Simulation summary

compound  case  method  remark  depth of the (+1/-1) level below the conduction band edge with each charge state at its most stable site and only the hydride counted at -1 [eV]  trap depth below E_C of the (+1/-1) level, with the energetically preferred site taken for each charge [eV]
interstitial H in amorphous InGaZnO4 (cooled at 270 K/ps)  168-atom sample no. 5  DD-PBE0  a learned potential made the glass; not checked against measurements  -0.22  0.44